At the r2SCAN+D3(BJ) level, bismuth diselenide (C2/m) (uniaxially strained by -1.2% along [010]) shows a V/N of 27.6 Å^3/atom.
At the r²SCAN level, TiV2NbO8 (P2/m) (at 7.5 GPa) shows a V/N of 10.3 Å^3/atom.
According to r2SCAN+D3(BJ), rhombohedral perovskite potassium niobium oxide (biaxially strained by -4.5% in the (11-20) plane, cell otherwise fixed) has a me* of 0.42 m0.
According to SOGGA11, C6 Nb3 Ru4 (R-3m) has a V/N of 11.4 Å^3/atom.
According to r²SCAN, H1 La1 S1 (P-6m2) (remark: without LO-TO splitting) has a highest phonon wavenumber at q = 0 (without LO–TO splitting) of 1097 cm⁻¹.
At the r²SCAN level, Ba1 Ga4 O7 (Pmn21) shows a photon energy at which the absorption coefficient reaches 10 μm⁻¹ of 4.571 eV, a reflectance at 589 nm of 8.959 %, a refractive index at 589 nm of 1.854, an extinction coefficient at 589 nm of 0.000, a refractive index at 193 nm of 2.045 and an extinction coefficient at 193 nm of 0.454.
According to r²SCAN, Ba4 P2 S1 (Fd-3m) has a V/N of 42.4 Å^3/atom.
At the DFT-LDA level, H6 Mg2 Ru1 (Fm-3m) shows a me* of 0.67 m0.
According to GGA-PBEsol, Pd1 Ta1 (P4/nmm) has an E_f of -0.37 eV atom⁻¹.
According to HSE, Ni1 Pt1 Si2 Ti2 (R3m) (uniaxially strained by +1.2% along [11-20]) has a photon energy at which the absorption coefficient reaches 10 μm⁻¹ of 1.963 eV, a reflectance at 589 nm of 50.80 %, a refractive index at 589 nm of 5.780, an extinction coefficient at 589 nm of 1.014, a refractive index at 193 nm of 1.915 and an extinction coefficient at 193 nm of 2.197.
According to MACE-MPA-0 (machine-learned potential), MgBeZn2S4 (I-42m) has a K0 of 71 GPa.
At the GGA-PBEsol level, B4 Fe1 Ni3 (Pmm2) shows a lattice parameter a of 2.870 Å, a cell length b of 2.978 Å, a cell parameter along the c axis of 7.307 Å, a mass density of 7.318 g/cm3 and an average distance from each atom to its closest neighbor of 1.944 Å.
According to AM05, Cr1 Ru1 Sb2 (Pmc21) (up-up-down-down magnetic structure) has a net spin moment of 0.00 Bohr magnetons per atom.
At the PET-OMat-S (machine-learned potential) level, AgCuHgGeTe4 (Ama2) shows a K0 of 40 GPa.
At the PET-OMat-S (machine-learned potential) level, V2Co3Pd (C2) shows a K0 of 179 GPa.
According to HSE, ordered CsCaP0.5As0.5 (P4mm) has a K0 of 22 GPa.
At the HSE level, Cs3OsS4 (I4/mmm) (remark: doubtful: it includes the strain energy of another functional's geometry) shows an E_f of -0.56 eV atom⁻¹.
At the r²SCAN level, Ge1 Nb1 (Immm) (uniaxially strained by +1.5% along [100], zero transverse strain) shows a density of states within about 0.2 eV of the Fermi energy of 0.268 states/eV per atom, a Fermi velocity averaged over the Fermi surface of 3.483 10⁵ m/s, an elastic strain energy of 2.143 meV/atom and a uniaxial stress (+ tensile, − compressive) of 2.816 GPa.
According to r²SCAN, cadmium selenide (R3m) has a mass density of 5.494 g/cm3, an average distance from each atom to its closest neighbor of 2.658 Å, a lattice parameter a of 4.342 Å, a cell parameter along the c axis of 42.51 Å and an average Cd-site bond length (4 nearest neighbors) of 2.658 Å. When CdSe (cadmoselite, wurtzite type, P63mc) is measured, the density is 5.66 g/cm³ (X-ray density).
At the GGA-PBEsol level, Hf2 Pd12 Sc1 Ti1 (I4/mmm) (uniaxially strained by -1% along [100]) shows a theoretical band gap of 0.00 eV.
According to evGW0@r2SCAN, ordered In0.4Ga0.6As (Imm2) (biaxially strained by +1% in the (001) plane) has a theoretical Eg^dir of 0.781 eV. When In0.4Ga0.6As (alloy, F-43m) is measured, the band gap is 0.9 eV (polycrystal, direct, n-type, extrapolated to 0 K, optical absorption).
According to GGA-PBEsol, Y4Au4SiGe3 (Cm) (+2.4% biaxial strain in the (010) plane) has a density of states within about 0.4 eV of the Fermi energy of 0.404 states/eV per atom, an elastic strain energy of 10.82 meV/atom and a direction-averaged in-plane stress σip (positive for tension) of 3.442 GPa.
According to MACE-MPA-0 (machine-learned potential), MgHg4S4Te (I-4m2) has a C44 of 19.65 GPa, an isotropic Poisson ratio (VRH) of 0.358, an aggregate compressional wave velocity VP of 3.172 km s⁻¹, a polycrystalline transverse sound velocity of 1.490 km s⁻¹ and a Debye temperature from elastic constants of 164.3 K.
At the r²SCAN level, Nb3Si2 (P4/mbm) shows a density of states within about 0.2 eV of the Fermi energy of 0.640 states/eV per atom, a GH of 122.7 GPa, a VRH-averaged elastic modulus E of 306.4 GPa, a C11 of 370.1 GPa, a C12 of 137.9 GPa and a C13 of 126.9 GPa.
According to HISS, V3Co (Pm-3n) (-2% biaxial strain in the (110) plane) has a density of states within about 0.2 eV of the Fermi energy of 0.267 states/eV per atom, an elastic strain energy of 14.03 meV/atom and a direction-averaged in-plane stress σip (positive for tension) of -9.753 GPa.
At the DFT-LDA level, LiICl2 (P63/mmc) (remark: doubtful: the gap is so narrow that the bands may be inverted) shows a direction-averaged hole mass mh (harmonic mean) of 0.765 m0.
At the DFT-LDA level, Fe2 Ni9 Pb1 (P4/mmm) shows a density of states within about 0.4 eV of the Fermi energy of 0.874 states/eV per atom, a spin polarisation in the vicinity of the Fermi level of -40.91 % and a max. atomic spin moment ms of 2.877 μ_B.
According to HSE, Sr4GeSeBr2 (P2/m) (on the lattice of Sr4GeSeI2) has a theoretical band gap of 0.40 eV.
At the rMGGAC level, Co7Pt (Fm-3m) (+1% biaxial strain in the (001) plane) shows a density of states within about 0.2 eV of the Fermi energy of 0.731 states/eV per atom, a spin polarisation in the vicinity of the Fermi level of -64.52 % and a max. atomic spin moment ms of 2.021 μ_B.
According to HSE06+D3, Se2 Te1 (C2) (remark: doubtful: it relaxed to a cell whose proportions differ from the given one's by over 8%) has a theoretical band gap of 1.60 eV.
At the r2SCAN+rVV10 level, Cu4InSn2Sb (I4/mmm) shows a V/N of 19.2 Å^3/atom.
At the rSCAN level, Co3 Pt2 (P-3m1) (biaxially strained by -1.5% in the (0001) plane) shows a density of states within about 0.2 eV of the Fermi energy of 0.791 states/eV per atom, a spin polarisation in the vicinity of the Fermi level of -38.98 % and a max. atomic spin moment ms of 1.996 μ_B.